Computed values

hexagonal GaN, +1.5% biaxial strain parallel to (0001) by DFT-PBEsol (remark: doubtful) => mean in-plane stress, positive in tension 5.761 GPa
GeHfO3 (No. 221) by DFT-PBEsol => density 7.458 g/cm³, mean distance to the nearest neighbour 2.195 Å, lattice constant a 4.053 Å, mean distance from the Hf site to its 6 nearest neighbours 2.027 Å
Be5Hf (No. 191) by DFT-PBE => density of states within about 0.2 eV of the Fermi level 0.229 states/eV per atom, shear modulus (Hill average) 116.7 GPa, Young's modulus (Hill average) 270.2 GPa, elastic constant C11 256.7 GPa, elastic constant C12 87.17 GPa, elastic constant C13 54.62 GPa
CsScHf2O6 (P4/mmm), on the lattice of CsYHf2O6 by DFT-PBE => mean distance to the nearest neighbour 2.208 Å, mean distance from the Sc site to its 12 nearest neighbours 2.741 Å
InNbS4 (P-6m2), +3% uniaxial strain along [11-20] by PBE+D3(BJ) => lattice constant a 3.396 Å, lattice constant c 11.85 Å, density 4.621 g/cm³, mean distance to the nearest neighbour 2.540 Å, shortest distance from Nb to its first shell of neighbours 2.482 Å, longest distance from Nb to its first shell of neighbours 2.502 Å
MoS2, sheet by non-SCC DFTB+LJ (tight binding) (remark: without LO-TO splitting) => top optical phonon 727 cm⁻¹
kyawthuite (BiSbO4), -1% biaxial strain parallel to (001) by PET-OMat-S (machine-learned potential) => energy relative to the unstrained cell 1.923 meV/atom, mean in-plane stress, positive in tension -2.271 GPa
SrHgPBr (No. 25) by DFT-PBE => lowest optical phonon at the zone centre (negative if imaginary) 34.80 cm⁻¹